{"formula": "substitutional W on a Ti site at the C54 TiSi₂(001)/bilayer graphene coincidence interface", "case": "substituting on the most compressed Ti site, one solute atom per 0.59 nm², matched at 1:4 surface cells, rotated by 0.1°, graphene strained by -2.8% and -3.4%, with a the shortest axis and c the longest", "xc": "r2SCAN+rVV10", "remark": "not checked against measurements; an idealized interface, with no sites tried inside the graphene", "energy change on moving the solute from a substitutional site in bulk TiSi₂ to the segregation site [eV]": 0.18}
{"formula": "aluminum substituted on a Si site at the CSL interface between C54-type TiSi₂(001) and N-terminated wurtzite AlN(000-1)", "case": "substituting on the most open Si site, one solute atom per 0.79 nm², matched at 4:9 surface cells, rotated by 0.1°, AlN strained by 2.5% and 1.9%, with a the shortest axis and c the longest", "xc": "DFT-r2SCAN", "remark": "not checked against measurements; an idealized interface, with no sites tried inside the AlN", "energy change on moving the solute from a substitutional site in bulk TiSi₂ to the segregation site [eV]": -0.48}
{"formula": "Si→P substitution at the coincident-site-lattice interface of C54 TiSi₂(001) and body-centered cubic Ta(110)", "case": "substituting for Si 3.2 Å from the interface plane, one solute atom per 1.18 nm², matched at 6:15 surface cells, rotated by 10.7°, Ta strained by 1.6% and 0.2%, with a the shortest axis and c the longest", "xc": "DFT-r2SCAN", "remark": "not checked against measurements; an idealized interface, with no sites tried inside the Ta", "energy change on moving the solute from a substitutional site in bulk TiSi₂ to the segregation site [eV]": -0.21}
{"formula": "Ni substituting for Ti at the coherent interface of C54 TiSi2(001) with O-terminated α-quartz SiO2(0001)", "case": "substituting on the most open Ti site, one solute atom per 0.59 nm², matched at 1:1 surface cells, rotated by 0.1°, SiO2 strained by -2.9% and -3.4%, with a the shortest axis and c the longest", "xc": "DFT-r2SCAN", "remark": "not checked against measurements; an idealized interface, with no sites tried inside the SiO2", "energy change on moving the solute from a substitutional site in bulk TiSi₂ to the segregation site [eV]": -1.34}
{"formula": "W replacing Ti at the Ta-terminated WC-type TaN(0001)/C54 TiSi₂(001) coincidence interface", "case": "solute density one per 1.38 nm², 7:19 coincidence cell, 4.2° rotation, TaN strained by -1.2% and -1.8%, cell setting with a shortest and c longest", "xc": "RPBE", "remark": "not checked against measurements; an idealized interface, with no sites tried inside the TaN", "E_seg at the most stable segregation site, relative to a substitutional site in bulk TiSi₂ (negative if bound) [eV]": -0.11}